We ran DFT-r2SCAN on the Al_In-N_O associate in bixbyite In2O3 (space group Ia-3) (In site (6 × O, 2.13–2.23 Å), q = +1) (remark: such values missed their lab check, which had only other elements) and found that its In 3d EB(defective) − EB(pristine), initial state only, single atom, 3rd highest value of 3 kinds of site at 3.0 Å from the defect centre is 0.13 eV, its initial-state In 3d core-level binding energy shift relative to the pristine crystal for an atom 3.0 Å from the defect center (2nd highest value among 3 inequivalent site types at that distance) is 0.23 eV, its initial-state In 3d core-level binding-energy shift relative to the perfect crystal (single atom 3.0 Å from the defect center, highest value among 3 inequivalent sites at that distance) is 0.64 eV, its mean initial-state In 3d binding energy shift of 2 atoms at 3.7 Å from the defect centre, relative to the pristine crystal is 0.35 eV and its initial-state chemical shift of the indium 3d binding energy for one atom 3.8 Å from the centre of the defect, referenced to the perfect lattice is 0.66 eV.